a mean-field microkinetic model on rev-vdW-DF2 (worse than guessing on published processes) predicts that plasma-free ALD of Co metal on Co(0001) with CoH(PF₃)₄ and cyclohexa-1,3-diene (doses: 10 Pa for 2 s then 100 Pa for 10 s, with 5 s purges, chd: 1,3-cyclohexadiene) (remark: this model missed its lab check; no growth of Co, with solid C favoured; that may be false, as this functional puts deposition too far uphill; the precursor alone deposits more if its residues can form a compound) has a net Co growth per cycle (300 °C) of 0.00 atoms/nm² and a net Co growth per cycle (400 °C) of 0.00 atoms/nm². a mean-field microkinetic model on r2SCAN+rVV10//rev-vdW-DF2 (worse than guessing on published processes) gives CoSi₂ thermal ALD with alternating Co(CO)₃(NO) and SiH₃CH₃ pulses, Co(CO)₃(NO) first, on CoSi₂(110) with mixed Co–Si termination (doses: 10 Pa for 2 s then 100 Pa for 10 s, with 5 s purges) (remark: this model missed its lab check; the model has no sink for the precursor's carbon, so any that stays limits growth; saturation is unsure, as dense layers rebuild the surface; self-limited growth, with solid C favoured; not yet steady) a net Co growth per cycle (400 °C) of 0.24 atoms/nm² and a net Si growth per cycle (400 °C) of 0.48 atoms/nm².